{"formula": "caesium metaborate (CsBO2)", "sg": "Cmc2_1, orthorhombic", "xc": "r2SCAN+rVV10", "magnetic moment [μB/atom]": 0.00}
{"formula": "ordered Hg0.4Cd0.6Cl2", "sg": "R-3m, rhombohedral", "xc": "r2SCAN+rVV10", "volume [Å³/atom]": 25.0}
{"formula": "frankdicksonite (barium difluoride)", "xc": "DFT-r2SCAN", "formation energy [eV/atom]": -4.18, "measured": "formation enthalpy = -288.9 kcal/mol, or -4.176 eV/atom (298 K)"}
{"formula": "CaLaCuSi2", "sg": "Cmcm, orthorhombic", "xc": "DFT-r2SCAN", "density [g/cm³]": 4.41, "energy above competing phases [meV/atom]": 29, "cohesive energy [eV/atom]": 4.49, "states at Fermi level [per eV per atom]": 0.53}